At the r²SCAN level, OsCrCaP2 (space group I-4m2, #119) shows a nearest neighbours (Cr–P) of 2.35 Å, a nearest neighbours (Os–P) of 2.35 Å and a nearest neighbours (Ca–P) of 3.10 Å.